Computed values

Within HSE, H substituting for O in CrGaB2O6 in R-3 (1 in 24) (remark: doubtful) is found to have a calculated widest gap near the Fermi level of 2.165 eV. Within GGA-PBEsol, As₅Ga₅In₂P₂ in Imm2 is found to have a calculated widest gap near the Fermi level of 0.323 eV and a calculated gap between filled and empty levels of 0.323 eV. A Ga dopant on a Ge site in rhombohedral zinc germanate (1 in 6) was studied in LDA, where its calculated widest gap near the Fermi level equals 2.004 eV and its calculated gap between filled and empty levels equals 0.000 eV. Experimentally, undoped Zn2GeO4 (R-3) has a band gap of 4.9 eV (300 K). Within r²SCAN, a neutral Ba vacancy defect in baryte (barium sulfate) (48-atom cell) is found to have a calculated widest gap near the Fermi level of 6.896 eV and a calculated gap between filled and empty levels of 0.032 eV. Within HSE, an In dopant on a Si site in BaO₈Si₂U in Cmcm (1 in 4) is found to have a calculated widest gap near the Fermi level of 2.756 eV, a calculated gap between filled and empty levels of 0.767 eV, a net spin moment of the cell of 1 μB and a largest spin moment on one atom of 0.347 μB. Within DD-r2SCANH, AlBiCd₂O₆ in R3 (remark: doubtful) is found to have a calculated widest gap near the Fermi level of 2.820 eV. Within r2SCANh, Cl₅NiRb₂ in I4mm is found to have a calculated widest gap near the Fermi level of 1.418 eV, a calculated gap between filled and empty levels of 1.418 eV and a largest spin moment on one atom of 0.964 μB. An O dopant on a N site (site 3 of 4) in Al₂CaMg₂N₄ in Cm (8.33% O) was studied in r²SCAN, where its calculated widest gap near the Fermi level equals 2.330 eV and its calculated gap between filled and empty levels equals 0.000 eV. Within HSE, a neutral Ag vacancy in NaAgF2 in P63/mmc (32-atom cell) is found to have a calculated widest gap near the Fermi level of 1.729 eV, a calculated gap between filled and empty levels of 1.130 eV, a net spin moment of the cell of 1 μB and a largest spin moment on one atom of 0.590 μB. CdO (cadmium oxide) in R3m was studied in HSE, where its calculated widest gap near the Fermi level equals 1.070 eV and its calculated gap between filled and empty levels equals 1.070 eV. When CdO (Fm-3m) is measured, the optical gap is 2.5 eV. CaGe₂MnO₇ in C2 was studied in DD-PBE0, where its calculated widest gap near the Fermi level equals 3.058 eV, its calculated gap between filled and empty levels equals 3.058 eV and its largest spin moment on one atom equals 2.678 μB. Within LDA, In2Al4AsSb5 in P1 is found to have a calculated widest gap near the Fermi level of 0.259 eV and a calculated gap between filled and empty levels of 0.259 eV.